Calculated properties

Within HSE06 on r2SCAN geometries, GaAlAs2 (space group P-4m2) in which Te replaces 3.12% of the As atoms (6.8×10²⁰ cm⁻³) (ordered alloy, periodic array of neutral dopants, at the undoped r2SCAN lattice, no spin-orbit coupling) (remark: not checked against measurements) is found to have an energy of the Γ valley above the CBM (undoped) of 0.051 eV, a conduction valley shift (EΓ − Ec)_doped − (EΓ − Ec)_undoped of -0.010 eV, an energy of the conduction-band valley on the Γ→M line at 0.94 of its length relative to the CB minimum, undoped host of 0.254 eV and a change upon doping in the energy offset from the CBM of the conduction valley at fractional position 0.94 on the path from Γ to M of -0.014 eV.

Within HSE06 on r2SCAN geometries, GaAlAs2 (space group P-4m2) in which Cd replaces 6.25% of the Ga atoms (6.8×10²⁰ cm⁻³) (ordered alloy, periodic array of neutral dopants, at the undoped r2SCAN lattice, no spin-orbit coupling) (remark: not checked against measurements) is found to have an energy of the Γ valley above the CBM (undoped) of 0.051 eV, a conduction valley shift (EΓ − Ec)_doped − (EΓ − Ec)_undoped of 0.029 eV, an energy of the conduction-band valley on the Γ→M line at 0.94 of its length relative to the CB minimum, undoped host of 0.254 eV and a change upon doping in the energy offset from the CBM of the conduction valley at fractional position 0.94 on the path from Γ to M of -0.007 eV.